| Crystal | Space group | System | Method | Remark | Result |
|---|---|---|---|---|---|
| MnI2 | P-3m1 | - | r²SCAN+rVV10 | - | volume per atom 33.6 Å³/atom |
| NiAs-type cobalt arsenide | - | - | r²SCAN | - | maximum atomic magnetic moment μ_max 0.52 μB; μ_0M 0.00 T; modulus of the electron spin polarization P(E_F) 0.00 %; energy gain of the FM state over the most stable alternative spin configuration -5 meV per magnetic atom |
| tetragonal mercury(II) oxide(213) surface | - | - | r²SCAN | perhaps lowered by a distortion | surface energy σ 0.41 J/m2 |
| CuAl2-type iron digermanide(101) surface | - | slab: large | RPBE | - | adsorption energy of atomic carbon at the GGA-RPBE level 3.59 eV; adsorption energy of atomic oxygen at the GGA-RPBE level 0.62 eV; RPBE adsorption energy of C relative to that of O 2.97 eV |
| inverse perovskite Pr3SnN(110) surface | - | - | r²SCAN | - | E_vac − E_F 2.32 eV |
| tetragonal MgGaVO4 | P4122, No. 91 | - | r²SCAN+U | - | rigidity modulus 95 GPa; modulus of elasticity 244 GPa |
| tetragonal Cu3Cl4 | I-42m, No. 121 | - | r²SCAN | - | maximum atomic magnetic moment μ_max 0.25 μB; μ_0M 0.08 T; modulus of the electron spin polarization P(E_F) 84 %; energy gain of the FM state over the most stable alternative spin configuration 4 meV per magnetic atom |
| hexagonal Ba3Ta6Si4O26 | P-62m, No. 189 | - | HSE | - | net magnetization 0.00 Bohr magnetons per atom |